Computed values

We ran HSE06 on Al4NiRh (space group No. 139) (in the unit cell of Mg4RhNi) and found that its calculated bandgap energy is 0.00 eV.